Computed values

Task: estimate the ωB97M-V//r2SCAN+rVV10 with a CCSD(T) cluster correction result for the reaction O-SiHCl2* + H2O → O-SiHCl(OH)* + HCl (co-reactant's ligand exchange; following O-H* + SiHCl3 → O-SiHCl2* + HCl; the grafted Si is bonded to one O of the surface) on OH-terminated amorphous SiO₂ (4.1 OH/nm²) (lateral cell area of 1.45 nm²) (remark: r2SCAN+rVV10 missed its lab check on barriers; one patch of a glass that a learned potential made).
Answer: activation barrier, largest rise from a minimum to a saddle 0.76 eV, ΔE‡ measured from the infinitely separated reactants 0.24 eV and Ea,rev (largest minimum-to-saddle rise) 0.83 eV